Computed values

the reaction Rh(CH2CHCH2)(CO)2* + O* → Rh(CH2CHCH2)(CO)* + CO2* on Rh(100) by harmonic transition-state theory on rev-vdW-DF2 (remark: this method missed its lab check on barriers; the saddle is only one stage's, and another may be higher; DFT didn't follow the whole path) → log10 of the forward rate constant in s⁻¹ at 200 °C, per site at unit coverages 0.8, log10 of the forward rate constant in s⁻¹ at 300 °C, per site at unit coverages 2.8, log10 of the forward rate constant in s⁻¹ at 400 °C, per site at unit coverages 4.3, log10 of the backward rate constant in site⁻¹ s⁻¹ at 300 °C and unit coverages 7.1